DFT results

Task: estimate the DFT (PBEsol) result for monoclinic GdY3Ga4O12 [Pm, #6].
Answer: largest spin moment on one atom 6.857 μB